DFT results

We ran DFT (PBE) on NbMoN2 (P63/mmc) (-1.5% biaxial strain in the (0001) plane) and found that its calculated band gap is 0.00 eV.
We ran DFT (LDA) on 2H-tungsten diselenide ((0001) in-plane biaxial strain of -1%) and found that its calculated band gap is 0.83 eV. When unstrained WSe2 (layer-type, P63/mmc) is measured, the band gap is 1.2 eV.